Computed values

At the PET-OMat-S (machine-learned potential) level, orthorhombic AuTe₂I (#51) (-2.4% (001) biaxial strain) shows an elastic strain energy of 6.698 meV atom⁻¹ and an average in-plane stress (σ$_{xx}$ + σ$_{yy}$)/2 (tensile > 0) of -1.376 GPa.
According to PET-OMAD-S (machine-learned potential), MgZnO2 (Pm) (+1% biaxial strain in the (010) plane) has an elastic strain energy of 1.285 meV atom⁻¹ and an average in-plane stress (σ$_{xx}$ + σ$_{yy}$)/2 (tensile > 0) of 1.779 GPa.